DFT results

SnSb2Te4 (R-3m), W_{Sb}, sublattice concentration 1/8 / r²SCAN+rVV10 / calculated largest energy gap near the Fermi level 0.224 eV / calculated gap between the highest occupied and lowest unoccupied levels 0.224 eV
BaV3O8 (P21/m), Mn substituting for V (site 1 of 3), 1 in 12 / DFT (PBEsol) / total spin moment m_s of the cell 6 μ_B / maximum local spin moment 2.107 μ_B
Mg4NiCu2 (R-3m), Fe_{Ni}, sublattice concentration 1/4 / DFT (PBEsol) / DOS within ~0.4 eV of E_F 0.505 states/eV per atom / electron spin polarization in an energy window around E_F -23.14 % / total spin moment m_s of the cell 1.927 μ_B / maximum local spin moment 2.299 μ_B
YSb4Te7 (P-3m1), neutral V_{Te} (site 1 of 4), supercell of 36 atoms / r²SCAN+D3(BJ) / average outward displacement of the defect's nearest neighbors -0.578 Å / largest displacement of a host atom 3.133 Å
NiAuIn2 (P-3m1), (10-10) surface, 10.8 Å film / r2SCAN meta-GGA / work function Φ 4.01 eV
HfCo2Ni2Ga3 (P-4m2) / r2SCAN meta-GGA / V/N 12.6 Å³ per atom
(11-20) Ni2CuAl4 surface (R-3m), film thickness 10.1 Å / DFT-LDA (remark: doubtful: it includes the strain energy of another functional's geometry) / γ_surf 1.74 J m⁻²
K2NiF4-type Ca2SiO4 (I4/mmm), (001) surface, 11.6 Å film / DFT-LDA / E_vac − E_CBM 1.14 eV
ZrCuAl2 (P4/mmm), neutral V_{Cu}, supercell of 32 atoms / r2SCAN meta-GGA / DOS within ~0.4 eV of E_F 0.400 states/eV per atom
ordered Cd0.25Zn0.25Hg0.5S0.25Te0.75 (Amm2) / BEEF-vdW / Voigt–Reuss–Hill shear modulus 13.60 GPa / E_Hill 36.23 GPa / highest phonon frequency at q = 0 for the cell used in the calculation 206.6 cm^-1 / excess enthalpy over a mechanical mixture of Amm2 CdHg3STe3 and Amm2 CdZn3STe3 2.957 meV/atom / ν_H 0.332 / longitudinal sound velocity v_l (polycrystalline) 2.949 km/s
Mg2Cd2Zn2Se5S (C2) / SOGGA11-X (remark: doubtful: it includes the strain energy of another functional's geometry) / excess enthalpy over a mechanical mixture of Imm2 MgCdZnS3 and Imm2 MgCdZnSe3 0.259 meV/atom
TiPt4S3Se7 (Cm), Sb_{Se} (site 5 of 7), Sb doping level: 7.14% / MS-B86bl / DOS within ~0.4 eV of E_F 0.173 states/eV per atom
La2PdIn2 (C2/m), (010) surface, 8.0 Å film / r²SCAN+SOC / calculated electronic band gap 0.00 eV
(010) Li2CaI4 surface (C2/m), film thickness 11.4 Å / HSE06 hybrid DFT / γ_surf 0.20 J m⁻²
PdNi2S4 (I41/amd), Co_{Ni}, sublattice concentration 1/8 / r2SCAN meta-GGA / substitution energy -0.44 eV
Hg4ZnSe2Te3 (R3m), (11-20) surface, 8.9 Å film / r2SCAN meta-GGA / mean nearest-neighbour distance 2.642 Å / distance between the top and bottom atomic planes of the slab 7.723 Å / minimum interatomic distance 2.425 Å
(11-20) Co3Cu2Al2 surface (R3m), film thickness 3.9 Å / r2SCAN meta-GGA / γ_surf 1.68 J m⁻²
MgInBr3 (Pnma), neutral V_{Mg}, 40-atom host supercell, chemical potentials taken from the elemental phases / r2SCAN meta-GGA / E_f 3.59 eV
TaPd2 (Immm), Pb substituting for Pd, 1 in 18 / r²SCAN+rVV10 / DOS within ~0.4 eV of E_F 0.510 states/eV per atom
Ca2Pd6Ga (C2/m) / DFT (PBEsol) / B_0 115 GPa
In3Al3PAs5 (R3), neutral V_{In}, supercell of 24 atoms / DFT (PBEsol) (remark: doubtful: the moment doesn't fit the electron count, so bands are partly filled on this k-mesh) / total spin moment m_s of the cell 0.582 μ_B / maximum local spin moment 0.184 μ_B
ordered Zr0.75Ti0.25S2, As_{S} (next to 1 Ti and 2 Zr) in a sheet, sublattice concentration 1/24 / rev-vdW-DF2 (remark: doubtful: it includes the strain energy of another functional's geometry) / substitution energy 2.67 eV
ordered Hf0.8Zr0.2C (I4/m) / r2SCAN meta-GGA / ΔH_f -1.13 eV atom⁻¹
(001) Mg3PdAu surface (Cmcm), film thickness 9.4 Å / r²SCAN+rVV10 / DOS within ~0.2 eV of E_F 0.380 states/eV per atom